HSE12s gives hexagonal FrInTe2 (P6_3/mmc, no. 194) a calculated band gap of 1.07 eV.

HSE06+BSE predicts that hexagonal RbBrF2 (P6_3/mmc, no. 194) (+2% isotropic strain within the (0001) plane) has a binding energy of the lowest direct exciton of 3.763 eV and an energy of the lowest bright exciton of 3.208 eV.

hybrid DFT (HSE06) gives orthorhombic SrAuSi (Pmma, no. 51) (remark: doubtful: it includes the strain energy of another functional's geometry) a formation energy of -0.58 eV/atom.

DFT (LDA) predicts that tetragonal Pt5Cd (P4/mmm, no. 123) (remark: doubtful: it includes the strain energy of another functional's geometry) has a formation energy of -0.07 eV/atom.